Computed values

formula & symmetry & system & functional & remark & result \\
\hline
Ag$_{3}$P$_{11}$ & Cm & sulfur dopant on a phosphorus site, 2a (0.81, 0, 0.04) & r²SCAN with HSE06 band edges & - & E(0/+1) - E$_{VBM}$ 0.94 eV; E$_{CBM}$ - E(0/+1) 0.51 eV; E(-1/0) - E$_{VBM}$ 0.96 eV; E$_{CBM}$ - E(-1/0) 0.48 eV \\
beta-Si$_{3}$N$_{4}$ & - & hafnium dopant on a silicon site adjacent to a carbon dopant on a silicon site & PBE0 & some electrons of C_Si–Hf_Si(-4) may be the host's own; C_Si–Hf_Si(-4) may not be converged & E(-4/-3) - E$_{VBM}$ 5.76 eV \\
zircon-type HfSiO$_{4}$ & - & oxygen–hafnium divacancy & HSE06 & - & E(-2/0) - E$_{VBM}$ 1.72 eV; E$_{CBM}$ - E(-2/0) 5.52 eV; E(-3/-2) - E$_{VBM}$ 4.77 eV; E$_{CBM}$ - E(-3/-2) 2.47 eV \\
Cu$_{2}$ZnIn$_{2}$S$_{5}$ & Cm & nitrogen dopant on a sulfur site, 2a (0.3, 0, 0.53) & r²SCAN with HSE06 band edges & - & E(-1/0) - E$_{VBM}$ 0.09 eV; E$_{CBM}$ - E(-1/0) 1.07 eV \\
Mg2GeO4 & Pnma & Sb on Ge's site & HSE06 & - & E(0/+1) - E$_{VBM}$ 3.62 eV; E$_{CBM}$ - E(0/+1) 1.85 eV; E(-1/0) - E$_{VBM}$ 4.35 eV; E$_{CBM}$ - E(-1/0) 1.12 eV \\
SrCaSe2 & P4/nmm & N on Se's site, site 2c at 0.25 0.25 0.87 & r²SCAN+rVV10 with HSE06 band edges & further charges may be stable & E(0/+2) - E$_{VBM}$ 0.27 eV; E$_{CBM}$ - E(0/+2) 2.73 eV; E(-1/0) - E$_{VBM}$ 1.26 eV; E$_{CBM}$ - E(-1/0) 1.73 eV \\
InGaZnO4 & P2/m & Zn on Ga's site next to a vacancy of O, an ordered alloy & HSE06 & - & E(-1/+1) - E$_{VBM}$ 2.93 eV; E$_{CBM}$ - E(-1/+1) 0.05 eV \\
AgO5PSn & C2/c & interstitial silver & DD-RSH-CAM & further charges may be stable & E(0/+1) - E$_{VBM}$ 4.92 eV; E$_{CBM}$ - E(0/+1) 0.18 eV \\
ZnO & P63mc & Zn vacancy, site 2b at 1/3 2/3 0.83 & r²SCAN with HSE06 band edges & further charges may be stable & E(-2/-1) - E$_{VBM}$ 1.70 eV; E$_{CBM}$ - E(-2/-1) 0.74 eV \\
InGa$_{3}$N$_{4}$ & Cm & tin dopant on an indium site & r²SCAN with HSE06 band edges & - & E(0/+1) - E$_{VBM}$ 2.16 eV; E$_{CBM}$ - E(0/+1) 0.02 eV \\
CdSiAsP & Cc & aluminum dopant on a silicon site & r²SCAN with HSE06 band edges & - & E(-1/0) - E$_{VBM}$ 0.02 eV; E$_{CBM}$ - E(-1/0) 1.79 eV \\
alpha-quartz SiO$_{2}$ & - & interstitial sodium adjacent to an aluminum dopant on a silicon site & r2SCAN & the host may rearrange around Al_Si–Na_i(-2); some electrons of Al_Si–Na_i(-2) may be the host's own & E(-2/0) - E$_{VBM}$ 6.63 eV \\
Zn$_{7}$P$_{10}$ & Fdd2 & missing phosphorus atom, Wyckoff position 16b at (0.04, 0.44, 0.86) & HSE06 & further charges may be stable & E(-1/+1) - E$_{VBM}$ 0.99 eV; E$_{CBM}$ - E(-1/+1) 1.12 eV \\
RhGeTe$_{3}$ & R$\bar{3}$ & fluorine dopant on a tellurium site & r²SCAN+rVV10 with HSE06 band edges & further charges may be stable & E(-1/+1) - E$_{VBM}$ 0.31 eV; E$_{CBM}$ - E(-1/+1) 0.29 eV \\
AuOF & R-3 & interstitial H & HSE06 & - & E(0/+1) - E$_{VBM}$ 1.65 eV; E$_{CBM}$ - E(0/+1) 1.58 eV \\
LiAuF4 & C2/c & S on F's site, site 8f at 0.11 0.1 0.68 & HSE06 & - & E(+1/+2) - E$_{VBM}$ 1.08 eV; E$_{CBM}$ - E(+1/+2) 3.26 eV; E(0/+1) - E$_{VBM}$ 2.06 eV; E$_{CBM}$ - E(0/+1) 2.28 eV; E(-1/0) - E$_{VBM}$ 3.15 eV; E$_{CBM}$ - E(-1/0) 1.18 eV \\
AgZn$_{2}$GaSe$_{4}$ & I$\bar{4}$2m & zinc-on-silver antisite defect & HSE06 & - & E(0/+1) - E$_{VBM}$ 1.82 eV; E$_{CBM}$ - E(0/+1) 0.02 eV \\
A-La$_{2}$O$_{3}$ & - & zirconium dopant on a lanthanum site adjacent to a silicon dopant on a lanthanum site & PBE0 & the host may rearrange around Si_La–Zr_La(0); the host may rearrange around Si_La–Zr_La(-2) & E(-2/0) - E$_{VBM}$ 5.16 eV \\
tetragonal SrZrO3 & I4/mcm & Nb on Zr's site & HSE06 & The perfect crystal gains by a distortion that a defect or a carrier set off in another calculation, so it is probably unstable at 0 K, and these numbers are for the undistorted form & E(0/+1) - E$_{VBM}$ 4.20 eV; E$_{CBM}$ - E(0/+1) 1.02 eV; E(-1/0) - E$_{VBM}$ 4.69 eV; E$_{CBM}$ - E(-1/0) 0.53 eV \\
MgS2O7 & P-1 & O vacancy, site 2i at 0.22 0.52 0.86 & r²SCAN with HSE06 band edges & From another starting structure this defect rearranged the whole cell, so a lower form exists, its energies are upper limits, and its levels may be wrong & E(-2/-1) - E$_{VBM}$ 5.89 eV; E$_{CBM}$ - E(-2/-1) 1.97 eV \\
wurtzite BeTe & - & fluorine dopant on a tellurium site & r²SCAN with HSE06 band edges & - & E(0/+1) - E$_{VBM}$ 1.78 eV; E$_{CBM}$ - E(0/+1) 1.13 eV; E(-1/0) - E$_{VBM}$ 1.84 eV; E$_{CBM}$ - E(-1/0) 1.08 eV \\
LiSi$_{2}$N$_{3}$ & Cmc2$_{1}$ & nitrogen self-interstitial & HSE06 & further charges may be stable & E(-3/-1) - E$_{VBM}$ 4.11 eV; E$_{CBM}$ - E(-3/-1) 2.39 eV \\
monoclinic ZrO$_{2}$ & P2$_{1}$/c & tantalum dopant on a zirconium site adjacent to a calcium dopant on a zirconium site & PBE0 & - & E(-2/-1) - E$_{VBM}$ 5.34 eV \\
Ta$_{2}$Pt$_{3}$Se$_{8}$ & Pbam & arsenic dopant on a selenium site, Wyckoff site 4g, x = 0.03, y = 0.84, z = 0 & r²SCAN with HSE06 band edges & - & E(0/+1) - E$_{VBM}$ 0.23 eV; E$_{CBM}$ - E(0/+1) 0.93 eV; E(-1/0) - E$_{VBM}$ 0.58 eV; E$_{CBM}$ - E(-1/0) 0.58 eV \\
BaB$_{2}$Se$_{6}$ & Cmce & phosphorus dopant on a selenium site, Wyckoff site 16g, x = 0.21, y = 0.19, z = 0.59 & r²SCAN with HSE06 band edges & - & E(0/+1) - E$_{VBM}$ 0.74 eV; E$_{CBM}$ - E(0/+1) 1.97 eV; E(-1/0) - E$_{VBM}$ 1.15 eV; E$_{CBM}$ - E(-1/0) 1.57 eV \\
Sr$_{2}$LaGaO$_{5}$ & Fmmm & lithium dopant on a strontium site, Wyckoff site 8g, x = 0.17, y = 0, z = 0 & r²SCAN with HSE06 band edges & - & E(-1/0) - E$_{VBM}$ 0.86 eV; E$_{CBM}$ - E(-1/0) 4.12 eV \\
spinel Sn3N4 & Fd-3m & Fe on Sn's site, site 16d at 0.5 0.5 0.5 & r²SCAN with HSE06 band edges & further charges may be stable & E(0/+1) - E$_{VBM}$ 0.86 eV; E$_{CBM}$ - E(0/+1) 0.78 eV \\
BaSb$_{2}$Se$_{4}$ & P2$_{1}$/c & antimony-on-selenium antisite defect, crystallographic site 4e, x/a = 0.4, y/b = 0.08, z/c = 0.4 & r²SCAN+rVV10 with HSE06 band edges & further charges may be stable & E(+1/+2) - E$_{VBM}$ 0.16 eV; E$_{CBM}$ - E(+1/+2) 1.49 eV; E(-1/+1) - E$_{VBM}$ 0.57 eV; E$_{CBM}$ - E(-1/+1) 1.08 eV \\
Hf$_{2}$N$_{2}$S & P$\bar{3}$m1 & hafnium self-interstitial & HSE06 & further charges may be stable & E(+3/+4) - E$_{VBM}$ 0.51 eV; E$_{CBM}$ - E(+3/+4) 1.26 eV; E(+2/+3) - E$_{VBM}$ 0.61 eV; E$_{CBM}$ - E(+2/+3) 1.15 eV; E(0/+2) - E$_{VBM}$ 1.39 eV; E$_{CBM}$ - E(0/+2) 0.38 eV \\
CaMgGe & Pnma & lithium dopant on a calcium site & r²SCAN with HSE06 band edges & - & E(-1/0) - E$_{VBM}$ 0.01 eV; E$_{CBM}$ - E(-1/0) 0.28 eV \\
Y$_{6}$SeO$_{12}$ & R$\bar{3}$ & chlorine dopant on an oxygen site, 18f site at (0.04, 0.18, 0.89) & HSE06 & - & E(-1/+1) - E$_{VBM}$ 2.23 eV; E$_{CBM}$ - E(-1/+1) 1.69 eV \\
HfO$_{2}$ & Pca2$_{1}$ & yttrium dopant on a hafnium site adjacent to a lanthanum dopant on a hafnium site & r2SCAN & - & E(-2/0) - E$_{VBM}$ 0.27 eV \\